First-principles data

## C vacancy near the Al2O3/4H-SiC(0001) interface, 5.9 Å into the 4H-SiC from interface 2, the C face, (000-1), of 4H-SiC against Al2O3, at a site bonded to 4 Si
HSE06 hybrid DFT results
remark: one site in one model; this method missed its lab check
Franck–Condon level for +2 → +1 above the valence band top of 4H-SiC: 2.11 eV
reorganisation energy released in charge state +1 after vertical charge transition from +2: 0.53 eV
Franck–Condon level for +1 → +2 above the valence band top of 4H-SiC: 0.92 eV
reorganisation energy released in charge state +2 after vertical charge transition from +1: 0.65 eV
ΔQ between the relaxed geometries of charge states +2 and +1: 2.1 amu^½ Å

## missing O atom near the interface of SiO2 with 4H-SiC(1-100), 0.4 Å into the amorphous SiO2 from interface 1, at a site bonded to 2 Si
HSE06 hybrid DFT results
remark: one site in one model; one charge is only metastable; its rebonding leaves an atom further out short of a bond; involves a charge that breaks a bond of the interface's own; this method missed its lab check
Franck–Condon level for -1 → -2 above the valence band top of 4H-SiC: 3.79 eV
reorganisation energy released in charge state -2 after vertical charge transition from -1: 0.55 eV
Franck–Condon level for -2 → -1 above the valence band top of 4H-SiC: 2.46 eV
reorganisation energy released in charge state -1 after vertical charge transition from -2: 0.78 eV
ΔQ between the relaxed geometries of charge states -1 and -2: 1.7 amu^½ Å